First-principles data

KMgCuS2 (space group P2/c), +1.5% shear strain between [001] and [010] | DFT (r2SCAN) | E(ε) − E(0) 0.275 meV/atom | shear stress 0.249 GPa
BaTeSe2 (space group P4mm, No. 99), +1% equibiaxial strain in (001) | WC | E(ε) − E(0) 2.876 meV/atom | ⟨σ_∥⟩ (tension positive) 1.426 GPa
Al3PSb2 (space group I-4m2, No. 119), -4.5% equibiaxial strain in (001) | DFT (r2SCAN) | E(ε) − E(0) 37.28 meV/atom | ⟨σ_∥⟩ (tension positive) -5.329 GPa
ordered In0.5Al0.5N (space group P3m1, No. 156), uniaxial [0001] strain of +1.5%, laterally clamped | PET-OMat-S (machine-learned potential) | E(ε) − E(0) 2.661 meV/atom | uniaxial tensile stress (negative in compression) 4.316 GPa
ordered BaS0.2Se0.8 (space group Immm, No. 71), +2.4% axial strain in the [010] direction | DFT (r2SCAN) | E(ε) − E(0) 4.971 meV/atom | uniaxial tensile stress (negative in compression) 1.759 GPa
AgInTe2O8 (space group C2/m), +3% biaxial strain in the (001) plane | r²SCAN+SOC (remark: doubtful: it relaxed to a cell whose proportions differ from the given one's by over 8%) | E(ε) − E(0) 6.195 meV/atom | ⟨σ_∥⟩ (tension positive) 2.103 GPa
Ag2VPO6 (space group C2/m, No. 12), +2% equibiaxial strain in (010) | MACE-MPA-0 (machine-learned potential) | E(ε) − E(0) 2.984 meV/atom | ⟨σ_∥⟩ (tension positive) 1.740 GPa
Sn7Se5Te2 (space group R-3m, No. 166), shear strain of +2.25% between the [11-20] and [0001] directions | DFT (r2SCAN) | E(ε) − E(0) 2.103 meV/atom | shear stress 1.046 GPa